| Crystal | Symmetry | System | Method | Remark | Average DOS within approximately ±0.4 eV of the Fermi level [states/eV per atom] |
|---|---|---|---|---|---|
| TaMoSSe₃ | P3m1 | - | rVV10 | - | 0.376 |
| AuSn₃ | C2 | neutral vacancy on the gold sublattice (V(Au)) (site 3 of 3), periodic cell with 32 atoms | GAM | - | 0.448 |
| YCoBN | P4/nmm | neutral native yttrium interstitial (Yᵢ), periodic cell with 32 atoms | DFT (PBEsol) | - | 0.358 |
| La₂Ir₃CuP₄ | P4̄m2 | neutral interstitial boron (Bᵢ), periodic cell with 30 atoms | DFT (PBEsol) | - | 0.360 |
| Ca₂PdZn₇ | C222 | yttrium substituting for calcium (Y(Ca)), site fraction 1/6 | r²SCAN+SOC | doubtful | 0.389 |
| Sc₄Ir₂Pt | R3̄m | - | DFT (PBEsol) | - | 0.499 |
| ordered PtSe₁.₅Te₀.₅ | P2/m | bismuth substituting for tellurium (Bi(Te)), site fraction 1/4 | rev-vdW-DF2 | - | 0.283 |
| ordered Ti₂CGe₀.₅Sn₀.₅ | P6̄m2 | magnesium substituting for tin (Mg(Sn)), site fraction 1/4 | r²SCAN+SOC | - | 0.393 |